GeHfO4 in P21/c, no. 14 was studied in DFT (PBEsol), where its CBM effective mass equals 0.42 mₑ. Within DFT (PBEsol), FeRuPt4 in Cmmm, no. 65 is found to have a DOS within ~0.4 eV of EF of 0.987 states/eV per atom, a spin polarisation in the vicinity of the Fermi level of 4.81 %, a highest zone-center phonon frequency of the computed cell of 250.0 cm^-1, a largest local magnetic moment (spin contribution) of 2.988 μ_B and a ΔE_mix vs. I4/mmm RuPt2 and I4/mmm FePt2 of 8.436 meV/atom.